reduced-density amorphous InGaZnO4 (ρ = 5.53 g cm⁻³), O atom (bonded to 1 In, 1 Ga and 1 Zn; 3.79 Å from the defect) at an O vacancy holding one H (charge +1; as H on metal; the missing O was bonded to 1 In, 1 Ga and 1 Zn; nearest metals Zn at 1.9 Å, In at 2.1 Å, Ga at 2.7 Å, Zn at 3.4 Å and Zn at 3.4 Å) by r²SCAN (remark: not checked against measurements; a learned potential made the glass; includes a lasting rearrangement of the glass; without the cell's charged background, about 0.2 eV higher per unit of positive charge; with the core hole its sign may differ) -> initial-state O 1s core-level binding energy shift relative to the O average in the defect-free film -0.17 eV, initial-state contribution to the O 1s binding energy shift, referenced to the same atom with no defect present -0.16 eV